First-principles data

At the BEEF-vdW level, MnGaP2O8 [C2] shows a highest spin moment of any atom of 3.591 μB.

According to MACE-MPA-0 (machine-learned potential), TiAu4 [I4/m] (-0.75% axial strain in the [100] direction) (remark: without LO-TO splitting) has a highest phonon wavenumber at q = 0 (without LO–TO splitting) of 179 cm⁻¹.

At the PBEsol level, Co2NiCu3Sn6 [R-3] shows a formation energy per atom of -0.11 eV per atom.

According to PET-MAD-S 1.6 (machine-learned potential), RaAuSF [P4/nmm] has a volume per atom of 23.1 Å³/atom.

According to r2SCAN+D3(BJ), CaZnO2 [P3121] has a hole effective mass (harmonic mean over directions) of 3.718 m₀.

At the LDA level, Cu3Au-type Ni3Sn shows a density of states N(E) averaged over approximately EF ± 0.4 eV of 0.784 states/eV per atom.

According to AM05, W5Mo [Cmmm] has a density of states N(E) averaged over approximately EF ± 0.4 eV of 0.504 states/eV per atom.

According to PET-OMat-S (machine-learned potential), W3VC4 [P-6m2] has a formation energy per atom of -0.20 eV per atom.

According to r²SCAN, Zr2TiNbGe2 [P-4m2] has an electron-phonon resistivity at 300 K of 33.8 μΩ-cm.

At the r2SCAN+D3(BJ) level, 1T-hafnium diselenide (-1.6% axial strain in the [11-20] direction) shows a strain energy of 2.585 meV/atom and a uniaxial tensile stress (negative in compression) of -2.025 GPa.

At the r²SCAN level, CdHgSeTe [R3m] (under biaxial strain of +3% in the (0001) plane) shows a strain energy of 13.43 meV/atom and an average in-plane stress (tensile positive) of 2.155 GPa.

At the MACE-MPA-0 (machine-learned potential) level, HfZrSnC [P63mc] shows a bulk modulus B0 of 164 GPa.

According to SG4, TlAl3P4 [P3m1] has a calculated direct band gap of 1.053 eV.

According to MEAM (force field), CoPd3 [P4/mmm] (under biaxial strain of +1% in the (001) plane) has a strain energy of 2.106 meV/atom and an average in-plane stress (tensile positive) of 2.369 GPa.

According to HSE06, barium oxide [P63mc] has a calculated direct band gap of 3.846 eV. In the lab, BaO (NaCl type, Fm-3m) shows a smallest direct gap of 3.98 eV (single crystal, 2 K, direct gap at X point).

According to r²SCAN, MoN2 [P-6m2] (-3% biaxial strain in the (0001) plane) (remark: doubtful: two programs disagree under PBEsol) has a c-axis lattice thermal conductivity at 300 K of 247.6 W/(m K).

According to r²SCAN, HfSc3Ir2 [Fmm2] (keeping the HfSc3Co2 lattice) has a lowest q = 0 optical phonon frequency ν_opt (minus sign if imaginary) of 91.83 cm⁻¹.

At the r2SCAN-L level, Hf2TaC2 [R-3m] (on the lattice of Hf2ZrC2) shows a density of states N(E) averaged over approximately EF ± 0.2 eV of 0.682 states/eV per atom.

According to LDA, Cs2RbMg3H9 [R-3m] has a me* of 0.36 m₀.

According to HSE06, Pb2IrO3 [Immm] has a formation energy per atom of -0.56 eV per atom.

At the SevenNet-l3i5 (machine-learned potential) level, CdLaPt2Al2 [P-3m1] shows a volume per atom of 20.1 Å³/atom.

At the rev-vdW-DF2 level, HfZrTi2Ta4Ge4 [Amm2] (under an applied pressure of 8 GPa) shows a calculated VBM–CBM gap of 0.00 eV.

At the HSE06 level, Ba3Sb2O8 [R-3m] (under biaxial strain of -2.4% in the (0001) plane) shows a calculated VBM–CBM gap of 4.81 eV.

According to PBEsol, Pd2AuZn6 [P-62m] (remark: without LO-TO splitting) has a highest phonon wavenumber at q = 0 (without LO–TO splitting) of 206 cm⁻¹.

At the PBEsol level, ordered Sn0.8Ge0.2Te [I4] (remark: doubtful: the gap is so narrow that the bands may be inverted) shows a me* of 0.12 m₀.

At the r²SCAN level, NbAl [Cm] shows a λe-ph of 0.560 and an electronic mean free path at T = 300 K of 2.362 nm.

At the r²SCAN level, Rb2SrCd2S4 [C2/m] (under biaxial strain of +2% in the (001) plane) (remark: without LO-TO splitting) shows a highest phonon wavenumber at q = 0 (without LO–TO splitting) of 289 cm⁻¹.

According to r²SCAN, Hg2Cd3SSe4 [Imm2] has a Debye temperature from elastic constants of 168.6 K.

At the PBEsol level, LiYAuIn [F-43m] shows a formation energy per atom of -0.69 eV per atom.

At the LDA level, W7Cu [C2/m] shows a density of states N(E) averaged over approximately EF ± 0.2 eV of 0.503 states/eV per atom.

At the PBEsol level, Pb2HfSnO6 [R3] shows a hole effective mass (harmonic mean over directions) of 0.904 m₀, a VRH shear modulus G of 22.42 GPa, an aggregate Young's modulus Y (VRH) of 56.08 GPa, an elastic constant C11 of 152.7 GPa and an elastic constant C12 of 63.34 GPa.

At the HSE06 level, ScTi2Zn6 [P6/mmm] shows a density of states N(E) averaged over approximately EF ± 0.2 eV of 0.503 states/eV per atom.